- NaPb3 (space group Pm-3m): PBEsol, fully quasi-harmonic mean linear thermal expansion at 300 K in the full quasi-harmonic approximation by PBEsol 28.3 10⁻⁶/K